Crystal	Space group	System	Method	Result	observed
ZnMgS2	Pna2_1	neutral magnesium vacancy (VMg)	r2SCAN meta-GGA	vacancy-induced change in total magnetic moment 0.00 Bohr magnetons	-
Y2SiTe	R-3m	-	HSE06+D3	mass density 5.33 g/cm3; E_hull (compound itself excluded from the hull) 40 meV atom⁻¹	-
HfW31	Fm-3m	-	r2SCAN meta-GGA	mass density 19.05 g/cm3; E_hull (compound itself excluded from the hull) 10 meV atom⁻¹; E_coh per atom 7.92 eV atom⁻¹; Fermi-level density of states 0.32 per eV per atom	-
MgZnSe2	I-42d	-	r2SCAN meta-GGA	volume 24 Å^3/atom	-
beta-GeTe	-	-	r2SCAN+rVV10	heat of formation 0.0 eV atom⁻¹	GeTe (R3m): formation enthalpy = -7.8 kcal/mol, or -0.169 eV/atom (298 K)
C2H6P2S6	P2_1/c	-	r2SCAN+rVV10	lattice energy (E_latt) 116.0 kJ mol⁻¹; crystal lattice energy with the vdW correction omitted 39.8 kJ mol⁻¹	-
Ti2SiAs3	P-4m2	-	r2SCAN meta-GGA	computed band gap Eg 0.0 eV	-
PrAgSn	P63mc	(20-23) surface	r2SCAN meta-GGA	surface energy 1.1 J m⁻²	-
HfTi2N	C2221	-	r2SCAN meta-GGA	heat of formation -1.1 eV atom⁻¹	-
InGa3N4	Cm	Mo on Ga's site	r2SCAN, against HSE06's band edges	distance of the deepest charge transition level from the closer band edge 0.96 eV	-
MoZn3N4	Pmn2_1	-	r2SCAN meta-GGA	bulk modulus B 160 GPa	-
Tl2GeO3	Cmc2_1	-	r2SCAN meta-GGA	volume 19 Å^3/atom	-